First-principles data

With r2SCAN meta-GGA, we obtain for an As dangling bond (backed by one As, one Ga and one In) with added OH near the interface of Al2O3 on As-terminated In0.5Ga0.5As(001) (interface 2: In0.5Ga0.5As(001)/Al2O3, lower In0.5Ga0.5As face, As termination, 1.3 Å into In0.5Ga0.5As) (remark: one site in one model; a metastable level in HSE06; a lower structure may be missing; the passivant also bonds to other atoms; the passivant doesn't stay bonded at the defect; the defect moves or rebonds away from this site; its depth differs with its charge; the same calculation in HSE06 missed its lab check) a trap energy ET − EV for the 0/-1 transition, with respect to the In0.5Ga0.5As valence band of 0.17 eV.